Calculated properties

Within r2SCAN, IrTi₃N (space group No. 63) is found to have an electrons per atom (filled shells, Ti 3d) of 2.7, a band centre from the Fermi level (filled shells, Ti 3d) of -2.33 eV, an electrons per atom (filled shells, Ir 5d) of 7.9, a band centre from the Fermi level (filled shells, Ir 5d) of -3.43 eV, an electrons per atom (filled shells, N 2p) of 4.2 and a band centre from the Fermi level (filled shells, N 2p) of -5.27 eV. GaMnCrC (space group No. 160) was studied in r2SCAN, where its electrons per atom (filled shells, Ga 4p) equals 2.3, its band centre from the Fermi level (filled shells, Ga 4p) equals -3.91 eV, its electrons per atom (filled shells, C 2p) equals 3.3 and its band centre from the Fermi level (filled shells, C 2p) equals -5.18 eV. ZnNi₈Ge₂ (space group No. 12) was studied in r2SCAN, where its electrons per atom (filled shells, Ge 4p) equals 3.1 and its band centre from the Fermi level (filled shells, Ge 4p) equals -4.81 eV. FeHBr4 (space group Cc) was studied in r²SCAN+U+rVV10, where its electrons per atom (filled shells, Fe 3d) equals 5.9, its band centre from the valence band top (filled shells, Fe 3d) equals -5.46 eV, its electrons per atom (filled shells, H 1s) equals 0.6, its band centre from the valence band top (filled shells, H 1s) equals -5.40 eV, its electrons per atom (filled shells, Br 4p) equals 5.4 and its band centre from the valence band top (filled shells, Br 4p) equals -1.63 eV. BaAg2GeSeS3 (space group P1) was studied in r²SCAN+rVV10, where its electrons per atom (filled shells, Ge 4p) equals 2.2, its electrons per atom (filled shells, Se 4p) equals 4.8, its band centre from the valence band top (filled shells, Se 4p) equals -3.39 eV, its electrons per atom (filled shells, S 3p) equals 4.9 and its band centre from the valence band top (filled shells, S 3p) equals -3.73 eV. Ce3Ni2Sn7 (space group Cmmm) was studied in r2SCAN, where its electrons per atom (filled shells, Sn 5s) equals 1.4, its band centre from the Fermi level (filled shells, Sn 5s) equals -7.52 eV, its electrons per atom (filled shells, Sn 5p) equals 2.6 and its band centre from the Fermi level (filled shells, Sn 5p) equals -2.91 eV. Sr₂GaCmO₅ (space group No. 69) was studied in r2SCAN, where its electrons per atom (filled shells, Cm 5f) equals 7.1, its band centre from the valence band top (filled shells, Cm 5f) equals -1.18 eV, its electrons per atom (filled shells, O 2p) equals 5.1 and its band centre from the valence band top (filled shells, O 2p) equals -2.33 eV. NH4Sn(SO4)F (space group P21/c) was studied in r²SCAN+rVV10, where its electrons per atom (filled shells, F 2p) equals 5.6 and its band centre from the valence band top (filled shells, F 2p) equals -3.37 eV. Within r2SCAN, Ag3ZrF8 (space group Pm-3m) is found to have an electrons per atom (filled shells, Ag 4d) of 9.7, a band centre from the Fermi level (filled shells, Ag 4d) of -1.12 eV, an electrons per atom (filled shells, Zr 4d) of 1.4, a band centre from the Fermi level (filled shells, Zr 4d) of -4.98 eV, an electrons per atom (filled shells, F 2p) of 5.6 and a band centre from the Fermi level (filled shells, F 2p) of -3.82 eV. Within r²SCAN+rVV10, ZnFeSrP (space group No. 129) is found to have an electrons per atom (filled shells, Fe 3d) of 6.9, a band centre from the Fermi level (filled shells, Fe 3d) of -2.83 eV, an electrons per atom (filled shells, Zn 3d) of 10, a band centre from the Fermi level (filled shells, Zn 3d) of -7.39 eV, an electrons per atom (filled shells, P 3p) of 4.3 and a band centre from the Fermi level (filled shells, P 3p) of -4.07 eV. Within r2SCAN, Ca₄GeSi (space group No. 166) is found to have an electrons per atom (filled shells, Ge 4s) of 1.7, a band centre from the valence band top (filled shells, Ge 4s) of -6.92 eV, an electrons per atom (filled shells, Ge 4p) of 4.6, a band centre from the valence band top (filled shells, Ge 4p) of -0.54 eV, an electrons per atom (filled shells, Si 3p) of 4.5 and a band centre from the valence band top (filled shells, Si 3p) of -0.57 eV. Within r²SCAN+rVV10, C₁₀H₄Br₄N₂ (space group No. 9) is found to have an electrons per atom (filled shells, C 2p) of 2.6, a band centre from the valence band top (filled shells, C 2p) of -4.94 eV, an electrons per atom (filled shells, H 1s) of 0.7, a band centre from the valence band top (filled shells, H 1s) of -5.76 eV, an electrons per atom (filled shells, N 2p) of 3.6 and a band centre from the valence band top (filled shells, N 2p) of -3.88 eV. Within r2SCAN, Ir₄EuB₄ (space group No. 86) is found to have an electrons per atom (filled shells, B 2p) of 2.4 and a band centre from the Fermi level (filled shells, B 2p) of -5.27 eV. Within r²SCAN+U, Sr3NiPtO6 (space group R-3c) is found to have an electrons per atom (filled shells, Ni 3d) of 8.2, a band centre from the valence band top (filled shells, Ni 3d) of -3.46 eV, an electrons per atom (filled shells, Pt 5d) of 7.6, a band centre from the valence band top (filled shells, Pt 5d) of -3.82 eV, an electrons per atom (filled shells, O 2p) of 5.2 and a band centre from the valence band top (filled shells, O 2p) of -2.78 eV. GaNi₁₅Sb₄ (space group No. 123) was studied in r2SCAN, where its electrons per atom (filled shells, Sb 5s) equals 1.6, its band centre from the Fermi level (filled shells, Sb 5s) equals -11.13 eV, its electrons per atom (filled shells, Sb 5p) equals 3.5 and its band centre from the Fermi level (filled shells, Sb 5p) equals -5.56 eV. MnNi₃Na₆Sb₂O₁₂ (space group No. 3) was studied in r²SCAN+U, where its electrons per atom (filled shells, Sb 5p) equals 1.1, its band centre from the valence band top (filled shells, Sb 5p) equals -5.86 eV, its electrons per atom (filled shells, O 2p) equals 5.2 and its band centre from the valence band top (filled shells, O 2p) equals -3.70 eV. CoTiC (space group No. 189) was studied in r2SCAN, where its electrons per atom (filled shells, Ti 3d) equals 2.9, its band centre from the Fermi level (filled shells, Ti 3d) equals -3.16 eV, its electrons per atom (filled shells, Co 3d) equals 7.7, its band centre from the Fermi level (filled shells, Co 3d) equals -2.71 eV, its electrons per atom (filled shells, C 2p) equals 3.5 and its band centre from the Fermi level (filled shells, C 2p) equals -4.68 eV. In₇Pd₄Ba₃ (space group No. 12) was studied in r2SCAN, where its electrons per atom (filled shells, Ba 5p) equals 5.9, its band centre from the Fermi level (filled shells, Ba 5p) equals -13.52 eV, its electrons per atom (filled shells, Pd 4d) equals 9.4, its band centre from the Fermi level (filled shells, Pd 4d) equals -2.80 eV, its electrons per atom (filled shells, In 5s) equals 1.3 and its band centre from the Fermi level (filled shells, In 5s) equals -5.27 eV. Y₃LiNa₂Se₆ (space group No. 12) was studied in r²SCAN+rVV10, where its electrons per atom (filled shells, Y 4d) equals 1.8, its electrons per atom (filled shells, Se 4p) equals 4.9 and its band centre from the valence band top (filled shells, Se 4p) equals -1.70 eV. Within r2SCAN, PbPd₅P (space group No. 123) is found to have an electrons per atom (filled shells, P 3p) of 3.5 and a band centre from the Fermi level (filled shells, P 3p) of -5.57 eV. La₆SiP₄ (space group No. 63) was studied in r²SCAN+rVV10, where its electrons per atom (filled shells, La 5d) equals 2.0, its electrons per atom (filled shells, La 4f) equals 0.1, its band centre from the Fermi level (filled shells, La 4f) equals -1.86 eV, its electrons per atom (filled shells, Si 3p) equals 3.1, its band centre from the Fermi level (filled shells, Si 3p) equals -1.26 eV and its electrons per atom (filled shells, P 3p) equals 3.8. BaGaN (space group C2/m) was studied in r2SCAN, where its electrons per atom (filled shells, N 2p) equals 3.6 and its band centre from the Fermi level (filled shells, N 2p) equals -5.79 eV. M-TaYO₄ was studied in r2SCAN, where its electrons per atom (filled shells, Y 4d) equals 1.1, its band centre from the valence band top (filled shells, Y 4d) equals -2.85 eV, its electrons per atom (filled shells, Ta 5d) equals 2.4, its band centre from the valence band top (filled shells, Ta 5d) equals -3.45 eV, its electrons per atom (filled shells, O 2p) equals 4.9 and its band centre from the valence band top (filled shells, O 2p) equals -2.15 eV. Within r2SCAN, Zn₂CdO₃ (space group No. 9) is found to have an electrons per atom (filled shells, Cd 4d) of 9.9, a band centre from the valence band top (filled shells, Cd 4d) of -6.96 eV, an electrons per atom (filled shells, Zn 3d) of 9.9, a band centre from the valence band top (filled shells, Zn 3d) of -4.55 eV, an electrons per atom (filled shells, O 2p) of 5.4 and a band centre from the valence band top (filled shells, O 2p) of -2.74 eV.